[GGA-PBEsol] Mg2IrAl3 (P6_3/mmc) (remark: without LO-TO splitting): highest-frequency Γ mode without LO–TO splitting = 493 cm^-1